Calculated properties

[PET-OMat-S (machine-learned potential)] M'-yttrium tantalate, neutral point defect V_Y, 24-atom cell, from the pure elements: energy of formation = 14.13 eV